Computed values

Formula & Space group & Method & Result \\
\hline
BiLiO$_2$ & #13 & DFT (r2SCAN) & mass density 7.03 g/cm^3; decomposition energy ΔE$_d$ (compound minus competing phases) -23 meV per atom; cohesive energy (E$_{coh}$) 3.99 eV atom⁻¹ \\
rubidium fluorosulfite & No. 8 & DFT (r2SCAN) & magnetic moment per atom 0.00 μB/atom \\